Formula & Space group & System & Theory & Remark & Result \\
\hline
Fe$_{5}$Ga & Cmmm & - & r²SCAN & - & N(E) within ~0.2 eV of E$_{F}$ 0.532 states/eV per atom; spin polarisation near the Fermi level -33.63 %; max. atomic spin moment m$_{s}$ 2.817 Bohr magnetons \\
Sc$_{2}$MgS$_{4}$ & R3m & - & GGA-PBEsol & - & ε$_{s}$ 20 \\
aluminum arsenate & I$\bar{4}$ & - & GGA-PBEsol & - & theoretical bandgap 4.4 eV \\
LaLuO3 & P3m1 & - & PET-OMat-S (machine-learned potential) & without LO-TO splitting & highest Γ-point phonon frequency 515 cm^-1 \\
SrIrRhB$_{2}$ & I$\bar{4}$m2 & - & r²SCAN+rVV10 & - & N(E) within ~0.2 eV of E$_{F}$ 0.125 states/eV per atom \\
SnBi$_{2}$S$_{2}$Te$_{2}$ & R3m & - & r²SCAN+rVV10 & - & crystallographic density D$_{x}$ 6.829 g/cc; average distance from each atom to its closest neighbor 2.923 Å; length of lattice vector a 4.216 Å; c lattice constant 40.57 Å; average distance from the Bi site to its 6 nearest neighbors 2.951 Å \\
GaAl4N5 & Immm & - & SCAN+rVV10 & - & formation enthalpy -1.3 eV per atom \\
TiV$_{2}$MoS$_{6}$ & R3 & - & PBEsol+SOC & - & N(E) within ~0.2 eV of E$_{F}$ 0.707 states/eV per atom \\
RePd$_{8}$ & I4/mmm & - & r²SCAN & - & volume per atom 15 A^3/atom \\
orthorhombic IrCoCu2Al4 & No. 35 & - & HSE06 & - & theoretical bandgap 0.0 eV \\
Mg$_{3}$Zn$_{3}$S$_{2}$Se$_{4}$ & Cm & uniaxial ε_[010] = +2%, ε$_{⊥}$ = 0 & MACE-MPA-0 (machine-learned potential) & - & strain energy per atom 2.420 meV/atom; uniaxial stress (tension positive) 1.571 GPa \\
WPdPt & Cmcm & biaxially strained by +2.4% in the (100) plane & GGA-PBEsol & - & N(E) within ~0.2 eV of E$_{F}$ 0.622 states/eV per atom; strain energy per atom 30.10 meV/atom; average in-plane stress (σ$_{xx}$ + σ$_{yy}$)/2 (tensile > 0) 13.02 GPa \\